Simulation summary

gas-phase reaction Al(N(CH3)2)2I → Al(N(CH3)2)(CH3N)I + CH3 by a collision-limit estimate on ωB97M(2)//PBE0-D3(BJ) with Lindemann falloff (remark: not checked against measurements) => log10 of the upper limit to the rate constant in s⁻¹ at 300 °C in 100 Pa of N2 -13.8
the gas-phase reaction cyclo[CH(CH2CH3)CH2CH2CH2CH2CH2] → cyclo[CH(CH2)CH2CH2CH2CH2CH2] + CH3 by a collision-limit estimate on CCSD(T)//PBE0-D3(BJ) with Lindemann falloff (remark: not checked against measurements) => log10 of the upper limit to the rate constant in s⁻¹ at 300 °C in 100 Pa of N2 -14.5
gas-phase reaction Zn(C2H5)F → Zn(C2H5) + F by a collision-limit estimate on r²SCAN-D4//PBE0-D3(BJ) with Lindemann falloff (remark: not checked against measurements) => log10 of the upper limit to the rate constant in s⁻¹ at 300 °C in 100 Pa of N2 -31.0
gas-phase reaction CH3C(O)NCH2 → CH2NCO + CH3 by a collision-limit estimate on PBE0-D3(BJ) with Lindemann falloff (remark: not checked against measurements) => log10 of the upper limit to the rate constant in s⁻¹ at 300 °C in 100 Pa of N2 -6.4
the gas-phase reaction W(C6H6)2 → W(C6H6) + C6H6 by a collision-limit estimate on ωB97M(2)//PBE0-D3(BJ) with Lindemann falloff (remark: not checked against measurements; far from the other functionals; a ground state's spin is unsure; the products need a change of spin) => log10 of the upper limit to the rate constant in s⁻¹ at 300 °C in 100 Pa of N2 -18.9
gas-phase reaction Zn(N(CH3)2)(C2H5) → Zn(C2H5) + N(CH3)2 by a collision-limit estimate on PBE0-D3(BJ) with Lindemann falloff (remark: not checked against measurements) => log10 of the upper limit to the rate constant in s⁻¹ at 300 °C in 100 Pa of N2 -5.6
gas-phase reaction Al(N(CH3)2)(CH3)2 → Al(N(CH3)2)(CH3) + CH3 by a collision-limit estimate on ωB97M-V//PBE0-D3(BJ) with Lindemann falloff (remark: not checked against measurements) => log10 of the upper limit to the rate constant in s⁻¹ at 300 °C in 100 Pa of N2 -14.8
gas-phase reaction Al(Me-amd)(CH3)2 → Al(Me-amd)(CH3) + CH3, Me-amd: N,N'-dimethylacetamidinate by a collision-limit estimate on ωB97M-V//PBE0-D3(BJ) with Lindemann falloff (remark: not checked against measurements) => log10 of the upper limit to the rate constant in s⁻¹ at 300 °C in 100 Pa of N2 -15.3
gas-phase reaction CH3CH(CH3)NCHCHNH → CH3CHCH3 + NHCHCHN by a collision-limit estimate on CCSD(T)//PBE0-D3(BJ) with Lindemann falloff (remark: not checked against measurements) => log10 of the upper limit to the rate constant in s⁻¹ at 300 °C in 100 Pa of N2 -9.0
gas-phase reaction AlH(N(CH3)2)2 → AlH(N(CH3)2)(CH3N) + CH3 by a collision-limit estimate on PBE0-D3(BJ) with Lindemann falloff (remark: not checked against measurements) => log10 of the upper limit to the rate constant in s⁻¹ at 300 °C in 100 Pa of N2 -12.3
gas-phase reaction SiH3OCH3 → SiH3O + CH3 by a collision-limit estimate on ωB97M-V//PBE0-D3(BJ) with Lindemann falloff (remark: not checked against measurements) => log10 of the upper limit to the rate constant in s⁻¹ at 300 °C in 100 Pa of N2 -17.4
the gas-phase reaction Zr(N(CH3)2)3Cp → Zr(N(CH3)2)2Cp + N(CH3)2 by a collision-limit estimate on ωB97M(2)//PBE0-D3(BJ) with Lindemann falloff (remark: not checked against measurements) => log10 of the upper limit to the rate constant in s⁻¹ at 300 °C in 100 Pa of N2 -12.1
the gas-phase reaction AlCpCl2 → AlCl2 + Cp by a collision-limit estimate on ωB97M(2)//PBE0-D3(BJ) with Lindemann falloff (remark: not checked against measurements) => log10 of the upper limit to the rate constant in s⁻¹ at 300 °C in 100 Pa of N2 -11.9
gas-phase reaction CH2CHCHO → CH2CHCO + H by a collision-limit estimate on CCSD(T)//PBE0-D3(BJ) with Lindemann falloff (remark: not checked against measurements) => log10 of the upper limit to the rate constant in s⁻¹ at 300 °C in 100 Pa of N2 -17.6
gas-phase reaction AlH2Cp → AlHCp + H by a collision-limit estimate on ωB97M-V//PBE0-D3(BJ) with Lindemann falloff (remark: not checked against measurements) => log10 of the upper limit to the rate constant in s⁻¹ at 300 °C in 100 Pa of N2 -14.1
gas-phase reaction Ta(CH3)3Cl2 → Ta(CH3)2Cl2 + CH3 by a collision-limit estimate on CCSD(T)//PBE0-D3(BJ) with Lindemann falloff (remark: not checked against measurements) => log10 of the upper limit to the rate constant in s⁻¹ at 300 °C in 100 Pa of N2 -3.5
gas-phase reaction AlH2Cl → AlH2 + Cl by a collision-limit estimate on CCSD(T)//PBE0-D3(BJ) with Lindemann falloff (remark: not checked against measurements) => log10 of the upper limit to the rate constant in s⁻¹ at 300 °C in 100 Pa of N2 -32.4
gas-phase reaction Ir(CH2CHCH2)(CO)3 → Ir(CH2CHCH2)(CO)2 + CO by a collision-limit estimate on PBE0-D3(BJ) with Lindemann falloff (remark: not checked against measurements) => log10 of the upper limit to the rate constant in s⁻¹ at 300 °C in 100 Pa of N2 6.3
the gas-phase reaction Al(C2H5)2(CH3O) → Al(C2H5)(CH3O) + C2H5 by a collision-limit estimate on PBE0-D3(BJ) with Lindemann falloff (remark: not checked against measurements) => log10 of the upper limit to the rate constant in s⁻¹ at 300 °C in 100 Pa of N2 -7.4
gas-phase reaction Nb(CH3)3Cl2 → Nb(CH3)2Cl2 + CH3 by a collision-limit estimate on PBE0-D3(BJ) with Lindemann falloff (remark: not checked against measurements) => log10 of the upper limit to the rate constant in s⁻¹ at 300 °C in 100 Pa of N2 2.0
gas-phase reaction Al(N(CH3)2)2(MeCp) → Al(cyclo[C(CH2)CHCHCHCH])(N(CH3)2) + HN(CH3)2 by transition-state theory on PBE0-D3(BJ) with Lindemann falloff (remark: the same calculation in ωB97M-V missed its lab check on main-group rates; the saddle lies below the separated products) => log10 of the upper limit to the rate constant in s⁻¹ at 300 °C in 100 Pa of N2 -1.5
the gas-phase reaction Hf(N(CH3)2)3Cp → Hf(N(CH3)2)2Cp + N(CH3)2 by a collision-limit estimate on ωB97M(2)//PBE0-D3(BJ) with Lindemann falloff (remark: not checked against measurements) => log10 of the upper limit to the rate constant in s⁻¹ at 300 °C in 100 Pa of N2 -14.7
gas-phase reaction HfCpCl3 → HfCpCl2 + Cl by a collision-limit estimate on ωB97M(2)//PBE0-D3(BJ) with Lindemann falloff (remark: not checked against measurements) => log10 of the upper limit to the rate constant in s⁻¹ at 300 °C in 100 Pa of N2 -26.5
the gas-phase reaction RuOF2 → RuF2 + O by a collision-limit estimate on ωB97M-V//PBE0-D3(BJ) with Lindemann falloff (remark: not checked against measurements; a ground state's spin is unsure; spin-orbit coupling is treated only roughly; the products need a change of spin) => log10 of the upper limit to the rate constant in s⁻¹ at 300 °C in 100 Pa of N2 -22.5
the gas-phase reaction SiBrI3 → SiBrI2 + I by a collision-limit estimate on CCSD(T)//PBE0-D3(BJ) with Lindemann falloff (remark: not checked against measurements) => log10 of the upper limit to the rate constant in s⁻¹ at 300 °C in 100 Pa of N2 -9.5
the gas-phase reaction CH3NCO → CH3N + CO by a collision-limit estimate on ωB97M-V//PBE0-D3(BJ) with Lindemann falloff (remark: not checked against measurements; the products need a change of spin) => log10 of the upper limit to the rate constant in s⁻¹ at 300 °C in 100 Pa of N2 -12.1
gas-phase reaction Mo((CH3)3CN)2(N(CH3)2)2 → Mo(CH3C(CH3)N)((CH3)3CN)(N(CH3)2)2 + CH3 by a collision-limit estimate on PBE0-D3(BJ) with Lindemann falloff (remark: not checked against measurements) => log10 of the upper limit to the rate constant in s⁻¹ at 300 °C in 100 Pa of N2 -3.1
gas-phase reaction AlBrI2 → AlBrI + I by a collision-limit estimate on PBE0-D3(BJ) with Lindemann falloff (remark: not checked against measurements) => log10 of the upper limit to the rate constant in s⁻¹ at 300 °C in 100 Pa of N2 -15.5
gas-phase reaction Al(CH3CH(CH2)CH3)I2 → Al(CH3CH(CH2)CH3)I + I by a collision-limit estimate on CCSD(T)//PBE0-D3(BJ) with Lindemann falloff (remark: not checked against measurements) => log10 of the upper limit to the rate constant in s⁻¹ at 300 °C in 100 Pa of N2 -14.6
the gas-phase reaction cyclo[C(CH3)(SiH3)CHCHCHCH] → cyclo[C(SiH3)CHCHCHCH] + CH3 by a collision-limit estimate on ωB97M-V//PBE0-D3(BJ) with Lindemann falloff (remark: not checked against measurements) => log10 of the upper limit to the rate constant in s⁻¹ at 300 °C in 100 Pa of N2 -8.1
gas-phase reaction HF → F + H by a collision-limit estimate on ωB97M-V//PBE0-D3(BJ) with Lindemann falloff (remark: not checked against measurements) => log10 of the upper limit to the rate constant in s⁻¹ at 300 °C in 100 Pa of N2 -43.9
the gas-phase reaction HCHO → HCO + H by a collision-limit estimate on r²SCAN-D4//PBE0-D3(BJ) with Lindemann falloff (remark: not checked against measurements) => log10 of the upper limit to the rate constant in s⁻¹ at 300 °C in 100 Pa of N2 -20.9